Calculated properties

[r2SCAN] tetragonal Nb5As4 (I4/m): shear modulus = 67 GPa, Young's modulus = 169 GPa
[r²SCAN+rVV10] monoclinic NbSnO4 (Cm): shear modulus = 62 GPa, Young's modulus = 164 GPa
[r²SCAN+rVV10] orthorhombic NiNbTe5 (Cmcm): shear modulus = 18 GPa, Young's modulus = 47 GPa
[r2SCAN] rhombohedral Ta2Li2TeO9 (R3c): shear modulus = 117 GPa, Young's modulus = 286 GPa
[r²SCAN+rVV10] 2H-MoS2 (P6_3/mmc): shear modulus = 33 GPa, Young's modulus = 83 GPa [experimental value: Young's modulus 200 GPa (bulk, approximate)]
[r²SCAN+rVV10] trigonal PbSi2O6 (P-31m): shear modulus = 130 GPa, Young's modulus = 326 GPa
[r²SCAN+rVV10] zavaritskite (BiOF): shear modulus = 35 GPa, Young's modulus = 94 GPa
[PBEsol] KNa2PO4 (Pna21): shear modulus = 19 GPa, Young's modulus = 50 GPa
[r2SCAN] trigonal ZrY2N3 (P-3m1): shear modulus = 147 GPa, Young's modulus = 354 GPa
[r2SCAN] LaSiP3 (Pna21): shear modulus = 41 GPa, Young's modulus = 101 GPa
[r²SCAN+U] hexagonal ScCo2Cu3O6 (P6_3/mcm): shear modulus = 59 GPa, Young's modulus = 160 GPa
[r²SCAN+rVV10] orthorhombic Bi2Ag4O5 (Pnna): shear modulus = 20 GPa, Young's modulus = 54 GPa
[r²SCAN+rVV10] Ti5Sn3O (P63/mcm): shear modulus = 73 GPa, Young's modulus = 185 GPa
[r2SCAN] hexagonal Mn2NaTe3 (P6_3/mmc): shear modulus = 14 GPa, Young's modulus = 38 GPa
[r2SCAN] cubic OsTi6Si (Pm-3): shear modulus = 42 GPa, Young's modulus = 114 GPa
[r2SCAN] rhombohedral MoVTi2C4 (R-3m): shear modulus = 214 GPa, Young's modulus = 518 GPa